First-principles data

low-density amorphous InGaZnO4 (5.24 g/cm³), In atom (bonded to 5 O; 3.14 Å from the defect) at interstitial H (charge +1; as a hydroxyl; nearest metals In at 2.6 Å, In at 2.6 Å, In at 2.9 Å, Ga at 3.1 Å and In at 3.1 Å) by DFT-r2SCAN (remark: not checked against measurements; a learned potential made the glass; without the cell's charged background, about 0.2 eV higher per unit of positive charge; with the core hole its sign may differ) → initial-state In 1s binding-energy shift (relative to its element's mean in the defect-free film) -0.12 eV, initial-state In 1s binding-energy shift (relative to the same atom without the defect) 0.13 eV
amorphous In-Ga-Zn oxide (In:Ga:Zn = 3:1:2), In atom (bonded to 5 O; 2.12 Å from the defect) at an O vacancy (charge +2; the missing O was bonded to 3 In; nearest metals In at 2.1 Å, In at 2.2 Å, In at 2.6 Å, In at 2.7 Å and Zn at 3.6 Å) by DFT-r2SCAN (remark: not checked against measurements; a learned potential made the glass; without the cell's charged background, about 0.2 eV higher per unit of positive charge; with the core hole its sign may differ) → initial-state In 1s binding-energy shift (relative to its element's mean in the defect-free film) 0.26 eV, initial-state In 1s binding-energy shift (relative to the same atom without the defect) 0.07 eV
amorphous In-Ga-Zn oxide (In:Ga:Zn = 10:1:1), In atom (bonded to 6 O; 3.43 Å from the defect) at an O vacancy (charge 0; the missing O was bonded to 2 In and 1 Zn; nearest metals In at 1.7 Å, In at 1.9 Å, Zn at 2.1 Å, In at 3.4 Å and In at 3.5 Å) by DFT-r2SCAN (remark: not checked against measurements; a learned potential made the glass; it may ionize in a larger cell; with the core hole its sign may differ) → initial-state In 1s binding-energy shift (relative to its element's mean in the defect-free film) 0.18 eV, initial-state In 1s binding-energy shift (relative to the same atom without the defect) -0.06 eV
amorphous In-Ga-Zn-O (In:Ga:Zn = 5:1:3), In atom (bonded to 5 O; 3.86 Å from the defect) at an O vacancy holding one H (charge +1; as H on metal; the missing O was bonded to 3 In and 1 Zn; nearest metals Zn at 1.8 Å, In at 2.2 Å, In at 2.3 Å, In at 2.5 Å and In at 3.6 Å) by DFT-r2SCAN (remark: not checked against measurements; a learned potential made the glass; without the cell's charged background, about 0.2 eV higher per unit of positive charge; with the core hole its sign may differ) → initial-state In 1s binding-energy shift (relative to its element's mean in the defect-free film) 0.07 eV, initial-state In 1s binding-energy shift (relative to the same atom without the defect) 0.01 eV